Simulation summary

LaPb2TaO6 in C2/m, #12, under biaxial strain of -2.4% in the (001) plane by LAK => theoretical band gap 2.46 eV
matlockite-type bismuth oxyiodide by GW (G0W0 from PBE) => theoretical band gap 2.43 eV [experiment: band gap 1.76 eV (indirect)]
Ta2Nb5VN8 in P3m1, at 12 GPa by r2SCAN meta-GGA => theoretical band gap 0.00 eV
GaScO3 in Cm, #8, lattice fixed to that of GaAlO3 by DFT (PBEsol) => theoretical band gap 3.10 eV
zirconium pentatelluride (ZrTe5), two-dimensional (2D) nanosheet, biaxially strained in plane by +0.8% by DFT-LDA => theoretical band gap 0.00 eV
Pt2Si3C3Sn2 in P3m1, #156, under biaxial strain of +1.2% in the (11-20) plane by rVV10 => theoretical band gap 0.00 eV
SrPbTi2O6 in Fm-3m, #225 by DFT (PBE) => theoretical band gap 1.92 eV [experiment: Pb0.5Sr0.5TiO3 (alloy): optical gap 3.55 eV (film)]
GaBiO4 in P3121, #152, (0001) in-plane biaxial strain of +3%, no out-of-plane cell relaxation by DFT (PBE) => theoretical band gap 1.02 eV
NaCoF4 in Cmmm, #65, (001) in-plane biaxial strain of -1.5%, no out-of-plane cell relaxation by DFT (PBEsol) => theoretical band gap 0.42 eV
Sr2BiTaO6 in R-3, +3% biaxial strain in the (0001) plane, other dimensions held by DFT-LDA => theoretical band gap 2.21 eV
AgCuZn2 in P4/mmm, +4.5% uniaxial strain along [110] by DFT (PBEsol) => theoretical band gap 0.00 eV
GaBP2 in P3m1, #156, under biaxial strain of +0.5% in the (0001) plane by PBE+D3 => theoretical band gap 0.39 eV